DFT results

In at the Σ13 (320)[001] symmetric tilt grain boundary in fcc Cu, one solute atom per 0.69 nm² / DFT (PBEsol) (remark: the same calculation in r2SCAN missed its lab check) / E_seg at the most favorable segregation site, relative to a substitutional site in bulk Cu (negative if bound) -0.96 eV